r2SCAN+rVV10 run on clean Si(001)-2×1, reaction PH2C(CH3)3(g) → PHC(CH3)3* + H* (dissociative adsorption) at facing atoms of two dimer rows (bare Si and bare Si), 2.36 nm² cell (remark: a state with two lone dangling bonds may have a lower, spin-polarized form) finished: zero-point vibrational energy (ZPVE) correction to the reaction energy of the product relative to the separated reactants = 0.01 eV
r2SCAN+rVV10 run on a-Si3N4 surface at coverages of 4.3 nm⁻² for NH2 and 4.3 nm⁻² for NH, etch step (*N)2SiF2 + HF(g) → (*N)SiF3 + *NH (HF breaking the Si-N back bond; once the site has reacted with 1 HF), site: Si, initial bonds: F 1.59 Å, F 1.60 Å, N 1.72 Å, N 1.73 Å, bond broken: 1.72 Å, cell area: 1.16 nm² (remark: its edge-sharing tetrahedra may be unusually reactive; one patch of a glass that a learned potential made; one site of one small amorphous model; the surface is metastable, as it has a lower form) finished: change in zero-point energy from the separated reactants to the product = 0.11 eV
r2SCAN+rVV10 run on glassy Al2SiO5, reaction Si-O + HCl → Si-Cl + H-O of one molecule with one Si-O bond, local geometry of one site picked for a low-energy final state: 1.61 Å bond from the attacked Si (4 O ligands) to the leaving O (bound to 1 Si and 1 Al, 113° apart) (remark: a learned potential made the glass; other bonds change too; the molecule splits at another bond first) finished: zero-point energy correction to the reaction energy (relative to the free gas and the empty glass) = 0.14 eV
r2SCAN+rVV10 run on Ge(100)-2×1 with the dangling bond of every dimer atom saturated by one F, etch step (*Ge)2(*GeF)GeF + H(g) → (*Ge)2GeHF + *GeF• (H• breaking the Ge-Ge dimer bond), 1.28 nm² slab model finished: change in zero-point energy from the separated reactants to the product = 0.19 eV
r2SCAN+rVV10 run on glassy Na2Si2O5, reaction Na-O + HF → Na-F + H-O of one molecule with one Na-O bond, at one 2.24 Å bond picked as typical, with the attacked Na bonded to 5 O, and the leaving O to 1 Si and 4 Na at angles of 96°, 99°, 101° and 170° to the bond (remark: a learned potential made the glass; other bonds change too; the molecule falls apart with no barrier; the attacked bond doesn't fully break) finished: zero-point energy correction to the reaction energy (relative to the free gas and the empty glass) = 0.09 eV
r2SCAN+rVV10 run on fluorinated bixbyite In2O3(111), with 3.4 F per nm², ligand transfer F* + HCOOH → HCOO* + HF, which hands HCOO to a top In atom (originally bonded to 3 O and 3 F), 1.78 nm² cell (remark: the ligand ends on another atom) finished: zero-point contribution to the reaction energy with reactants and products both at infinite separation = -0.10 eV
r2SCAN+rVV10 run on Cl-covered Si(001)-2×1, reaction BH3(g) + Cl* → BH2* + HCl(g) (exchange with a surface group; the two bonds swap partners) at a surface Ge atom next to Ge, 2.36 nm² cell finished: ΔE_ZPE of the overall reaction, from separated reactants to separated products = -0.02 eV